Calculated properties

harmonic transition-state theory on optB88-vdW//rev-vdW-DF2 predicts that the reaction IrCp(CO)2* → Ir(CO)2* + (Cp)* on Ir(211) precovered with 5.5 H per nm² (1.82 nm² cell) (remark: the same calculation in rev-vdW-DF2 missed its lab check on clean surfaces' barriers; the saddle is mainly another motion than the bond's breaking; may be too fast, as any rise to the separated fragments isn't counted) has a log10 of the reaction probability per collision from the gas (300 °C, if the layer doesn't block it) of 0.0.